r2SCAN+rVV10, without spin-orbit coupling, averaged at 300 K, over all directions gives rhombohedral aluminum vanadium oxide (AlVO3) (R-3) a ⟨mh*⟩ of 4.88 m0.